First-principles data

We ran HSE06 on calcium gallate in No. 33 and found that its assured m*_DOS,e (HSE06) is 0.38 m₀ and its smallest vertical energy difference, up to 5 eV, between the electron band and the next band near the conduction band edge in HSE06 is 1.76 eV.
We ran HSE06 on Gd2SrO4 in No. 62 (remark: without spin-orbit coupling) and found that its assured m*_DOS,e (HSE06) is 0.88 m₀ and its smallest vertical energy difference, up to 5 eV, between the electron band and the next band near the conduction band edge in HSE06 is 0.36 eV.
We ran HSE06 on HgGeF6 in No. 2 and found that its assured m*_DOS,e (HSE06) is 0.46 m₀ and its smallest vertical energy difference, up to 5 eV, between the electron band and the next band near the conduction band edge in HSE06 is 1.82 eV.
When PtCdTe2Cl2 in No. 164 is calculated with HSE06, the assured m*_DOS,e (HSE06) is 1.31 m₀ and the smallest vertical energy difference, up to 5 eV, between the electron band and the next band near the conduction band edge in HSE06 is 0.59 eV.